Simulation summary

Ti3SiO8 (space group Cmmm) / PBE0 / calculated VBM–CBM gap: 3.87 eV
dichromium phosphide (Cr2P) (space group I4_1/amd, tetragonal) / LAK (remark: doubtful) / calculated VBM–CBM gap: 0.00 eV